DFT results

Task: estimate the PBE result for the wurtzite indium arsenide(11$\bar{2}$0) surface in P6$_{3}$mc (8.7 Å thick film).
Answer: surface energy γ 0.39 J m-2
In the lab, InAs (F-43m) shows a surface energy of 0.43 J/m² (single crystal, (110) face, indentation).

Task: estimate the PBEsol result for the (110) surface plane of Se (selenium) in Pbam (7.2 Å thick film) (remark: doubtful: differences from other cells or methods may come from unequal k-meshes, smearings or other settings).
Answer: surface energy γ 0.14 J m-2
In experiments on Se (P3121), the mean surface energy is 0.291 J/m² (sessile drop).

Q: What does MEAM (force field) give for the beta-NiMn(110) surface (6.2 Å thick film)?
A: The surface energy γ is 1.52 J m-2.

Q: What does LDA give for the ZrNiGe$_{2}$(100) surface in Pmn2$_{1}$ (7.9 Å thick film)?
A: The surface energy γ is 1.54 J m-2.

Task: estimate the PBE result for the Ir$_{2}$B$_{3}$(100) surface in C2/m (20.9 Å thick film).
Answer: surface energy γ 1.26 J m-2

Q: What does PBEsol give for the L11 NiCu(10$\bar{1}$0) surface (5.7 Å thick film)?
A: The surface energy γ is 2.34 J m-2.

Task: estimate the PBEsol result for the Ga$_{3}$PAs$_{2}$(100) surface in Imm2 (3.9 Å thick film).
Answer: surface energy γ 0.60 J m-2

Task: estimate the PBEsol result for the FeCrSi$_{2}$(001) surface in P2$_{1}$ (4.5 Å thick film).
Answer: surface energy γ 2.47 J m-2

Q: What does LDA give for the Li$_{9}$Al$_{4}$(100) surface in P$\bar{1}$ (8.7 Å thick film) (remark: doubtful: it includes the strain energy of another functional's geometry)?
A: The surface energy γ is 1.10 J m-2.

Task: estimate the rev-vdW-DF2 result for the ordered Ga$_{0.75}$Al$_{0.25}$N(11$\bar{2}$0) surface in P3m1 (7.9 Å thick film) (remark: doubtful: it includes the strain energy of another functional's geometry).
Answer: surface energy γ 2.10 J m-2

Q: What does PBEsol+D3(BJ) give for the zinc-blende aluminum nitride(110) surface (7.7 Å thick film) (remark: doubtful: it includes the strain energy of another functional's geometry)?
A: The surface energy γ is 2.86 J m-2.

Q: What does PBEsol give for the Cu$_{2}$Zn(001) surface in Cmcm (5.5 Å thick film)?
A: The surface energy γ is 1.59 J m-2.